r2SCAN+rVV10 gives an ultrathin sheet of VMoSeTe3 (space group No. 12) (1L nanosheet) (remark: doubtful) an electron work function of 5.4 eV. PET-OMat-S (machine-learned potential) predicts that the (010) surface of Cs2Li3I5 (space group C2/m) (4.7 Å film) has an E_surf of 0.1 J/m². HSE06 gives Nb_Ni in γ-Ni (1 in every 27 substituted) (remark: doubtful: the cells may be in different spin or electronic states, so their differences needn't come from the stated change) an electronic DOS in a window of about ±0.4 eV centered on the Fermi energy of 0.338 states/eV per atom, a spin polarization ratio near the Fermi energy of -24.77 %, a net spin magnetic moment per cell of 19.72 μ_B and a largest on-site spin moment of 1.000 μ_B. HISS predicts that the (110) surface of Zr8C3N2 (space group C2/m) (5.6 Å film) has a calculated energy band gap of 0.0 eV. PBEsol+D3(BJ) predicts that C substituting for O (site 4 of 4) in Al2SiO5 (space group Pnnm) (1 in 20) (remark: doubtful: it includes the strain energy of another functional's geometry) has a substitution energy E_sub of 9.2 eV. HSE06 gives CuAg3 (space group No. 187) (remark: doubtful) an electronic DOS in a window of about ±0.4 eV centered on the Fermi energy of 0.269 states/eV per atom. PET-OMAD-S (machine-learned potential) predicts that a neutral B-on-Cl antisite (4-fold site) in Sc4BBrCl4 (space group C2/m) (30-atom cell, from the pure elements) has a formation energy E_f of 5.2 eV. LDA predicts that Ag3CsSe2(100) surface (space group No. 12) (thickness t = 7.6 Å) has an IP of 3.9 eV. HSE06 predicts that the (010) surface of Cd2HgO3 (space group Imm2) (16.2 Å film) (remark: doubtful: it includes the strain energy of another functional's geometry) has an E_surf of 0.8 J/m². PET-MAD-S 1.6 (machine-learned potential) predicts that v_Ag⁰ in Ag2Mo5 (space group No. 139) (in the silver-rich limit, using a cell of 35 atoms) has a formation energy E_f of 1.3 eV. PBEsol gives Sc substituting for Ti in TiCo2Ga (space group Fm-3m) (1 in 8) an electronic DOS in a window of about ±0.4 eV centered on the Fermi energy of 0.577 states/eV per atom, a spin polarization ratio near the Fermi energy of 38.25 %, a net spin magnetic moment per cell of 6.875 μ_B and a largest on-site spin moment of 0.532 μ_B. rVV10 gives Te_Sb⁰ (next to 2 Se and 4 Te) in a sheet of Sb2SeTe2 (20-atom simulation cell) an electron work function of 4.7 eV.